When Lu incorporated on the Y sublattice in Y3Pt2Au3 [P31m, #157] (1 in 9) is calculated with DFT (PBEsol), the a-axis lattice constant is 7.239 Å, the c is 3.639 Å, the mean distance between the dopant and its 10 nearest neighbours is 3.006 Å and the relative change in mean atomic volume is -0.525 %.

When Pt5PdCu6 [P2/m, #10] is calculated with r2SCAN meta-GGA, the a-axis lattice constant is 4.497 Å, the unit-cell parameter b is 5.490 Å, the c is 6.557 Å, the density ρ is 15.06 g/cm3, the mean distance to the closest neighbouring atom is 2.625 Å and the cell angle beta (conventional cell) is 94.75 degrees.

We ran r2SCAN meta-GGA on Ga6Al2N5P3 [Cm, #8] and found that its a-axis lattice constant is 12.77 Å, its unit-cell parameter b is 3.411 Å and its c is 11.79 Å.

We ran r2SCAN meta-GGA on In incorporated on the W sublattice in tungsten dioxide [Fm-3m, #225] (1 in 8) and found that its a-axis lattice constant is 4.938 Å, its mean distance between the dopant and its 8 nearest neighbours is 2.295 Å and its relative change in mean atomic volume is 2.134 %.

When Si incorporated on the C sublattice in Zr2NbCN2 [P-3m1, #164] (25% Si) is calculated with r2SCAN meta-GGA, the a-axis lattice constant is 3.281 Å, the c is 7.982 Å, the mean distance between the dopant and its 6 nearest neighbours is 2.465 Å and the relative change in mean atomic volume is 4.196 %.

When HgZn2S2Te [Imm2, #44] is calculated with HSE06 hybrid DFT, the a-axis lattice constant is 4.077 Å, the unit-cell parameter b is 12.46 Å, the c is 5.778 Å, the density ρ is 5.921 g/cm3, the mean distance to the closest neighbouring atom is 2.439 Å and the min. internuclear distance is 2.351 Å.

When Zr incorporated on the Ti sublattice in Ti2CrCo [Fm-3m, #225] (1 in 16) is calculated with r2SCAN meta-GGA (remark: doubtful), the a-axis lattice constant is 6.061 Å, the mean distance between the dopant and its 8 nearest neighbours is 2.669 Å and the relative change in mean atomic volume is 1.877 %.

When Pt3Al2 [P6_3/mmc, #194] is calculated with r2SCAN meta-GGA, the a-axis lattice constant is 5.404 Å, the c is 13.01 Å, the density ρ is 12.90 g/cm3, the mean distance to the closest neighbouring atom is 2.560 Å and the min. internuclear distance is 2.522 Å.

When Pd incorporated on the Au sublattice (7-fold site) in Au3Sn2Sb2 [C2/m, #12] (1 in 12) is calculated with r2SCAN meta-GGA, the a-axis lattice constant is 12.85 Å, the unit-cell parameter b is 4.393 Å, the c is 7.158 Å, the mean distance between the dopant and its 7 nearest neighbours is 2.763 Å and the relative change in mean atomic volume is -0.933 %.

When As incorporated on the vanadium sublattice in A15 V3Co (1 in 24) is calculated with r2SCAN meta-GGA, the a-axis lattice constant is 4.617 Å, the mean distance between the dopant and its 14 nearest neighbours is 2.701 Å and the relative change in mean atomic volume is 0.098 %.

We ran HSE06 hybrid DFT on Co incorporated on the Ag sublattice in silver aluminium sulfide [P3m1, #156] (25% Co) and found that its a-axis lattice constant is 3.511 Å, its c is 6.746 Å, its mean distance between the dopant and its 4 nearest neighbours is 2.493 Å and its relative change in mean atomic volume is -2.099 %.

We ran HSE06+D3 on InSe3 [P1, #1] and found that its a-axis lattice constant is 4.116 Å, its unit-cell parameter b is 7.034 Å, its c is 9.037 Å, its density ρ is 4.918 g/cm3, its mean distance to the closest neighbouring atom is 2.444 Å and its average layer-to-layer distance is 6.518 Å.